Compound	Symmetry	Method	Calculated bandgap [eV]
HfZr3Au2	P4mm	r2SCAN+D3(BJ)-ATM	0.00
InAl4NAs4	Imm2, orthorhombic	PBE0+SOC	1.90